Simulation summary

Mn3Fe4 (space group R3m), (11-20)-oriented surface, 4.9-Å-thick slab | GGA-PBEsol (remark: not the ground state; doubtful) | nearest-neighbor distance averaged over all atoms: 2.309 Å | film thickness t from the outermost nuclear positions: 3.923 Å | smallest interatomic separation: 2.278 Å
Sc3P (space group Pnma), (010) surface, 8.3 Å film | r²SCAN | nearest-neighbor distance averaged over all atoms: 2.626 Å | film thickness t from the outermost nuclear positions: 7.233 Å | smallest interatomic separation: 2.604 Å